Simulation summary

When AgCa₂O₆At in R3 is calculated with HSE, the theoretical widest gap near the Fermi level is 3.006 eV and the theoretical gap between filled and empty levels is 0.449 eV.
We ran r²SCAN on the (100) AgPd₂Ti₂ surface in P4/mbm (film thickness 3.7 Å) and found that its work function is 4.06 eV.
We ran GGA-PBEsol on the (10-10) surface of MgYAl4 in P-3m1 (4.8 Å film) (remark: doubtful) and found that its density of states within about 0.2 eV of the Fermi level is 0.555 states/eV per atom.
When MoWNbS₆ in P3m1 is calculated with GFN1-xTB (tight binding) (remark: doubtful: it relaxed to a cell whose proportions differ from the given one's by over 8%), the density of states within about 0.4 eV of the Fermi level is 0.339 states/eV per atom.